DFT results

formula; symmetry; theory; remark; mixing energy relative to PbBiFeTiO6 and PbBiFeZrO6 in the Imm2 structure [meV per atom]
Pb2Bi2Fe2ZrTiO12; C2; BLYP; "not the ground state; doubtful: it includes the strain energy of another functional's geometry"; -1.887